DFT results

We ran r2SCAN ΔSCF on a Ga atom (with a share of the trapped electrons; neighbours O at 1.82, 1.85 and 1.87 Å; nearest metal In at 2.62 Å; 1.87 Å from the defect) at an O vacancy (charge 0; the missing O was bonded to 2 In and 1 Ga; nearest metals Ga at 1.9 Å, In at 1.9 Å, In at 2.4 Å, Zn at 3.3 Å and Zn at 3.4 Å) in low-density a-InGaZnO₄ model with ρ = 4.75 g·cm⁻³ (remark: not checked against measurements; a learned potential made the glass; the structure isn't a minimum in HSE06) and found that its Ga 2p BE shift vs. mean Ga BE of the defect-free film is -0.64 eV.
When a fluorine atom occupying an oxygen lattice site paired with a carbon atom occupying an oxygen lattice site in monoclinic Ga₂O₃ (charge -1, on the O site with 4 Ga at 1.87 to 2.07 Å and the O site with 3 Ga at 1.84 to 1.94 Å, atom: Ga with 1 C at 1.93 Å, 4 O at 1.96 to 2.08 Å and 1 F at 2.36 Å, 1.9 Å from the defect) is calculated with HSE06 ΔSCF on r2SCAN geometries (remark: such values missed their lab check, which had only other elements), the gallium 2p core-electron binding energy minus its value at the same site in the defect-free lattice is -1.01 eV and the Ga 2p core-level shift with respect to the site-averaged pristine bulk value is -1.05 eV.